Computed values

VNbO4 (space group Cmmm, #65); DFT-r2SCAN (remark: doubtful: it includes the strain energy of another functional's geometry); ΔE (vs. Cm phase) -9.89 meV atom⁻¹
CuGeVO4 (space group Cmcm); PBE+U; unit-cell parameter a 5.612 Å; b-axis lattice constant 8.780 Å; cell length c 6.407 Å
germanium(II) sulfide, sheet, both in-plane lattice constants changed by +1%; HSE06@PBE; calculated VBM–CBM gap 2.1 eV
In8Te3Se3S2 (space group Pm, #6); PET-OMAD-S+D3(BJ) (machine-learned potential); ΔH_f -0.4 eV per atom
Na2TaNbO6 (space group Pmm2, #25), pressurized to 3 GPa; DFT-r2SCAN; calculated smallest valence-to-conduction band gap at the same k-point 2.627 eV
MgCdAlGa3Se8 (space group R3m, #160); DFT-r2SCAN; calculated smallest valence-to-conduction band gap at the same k-point 1.188 eV
anatase titanium(IV) oxide (space group I4_1/amd, #141); GW (G0W0 from PBE); calculated smallest valence-to-conduction band gap at the same k-point 3.953 eV [measured: smallest direct gap 3.5 eV (anatase)]
MgZn4CdO6 (space group P3m1, #156); PBEsol+D3(BJ) (remark: doubtful: it includes the strain energy of another functional's geometry); ΔH_f -1.6 eV per atom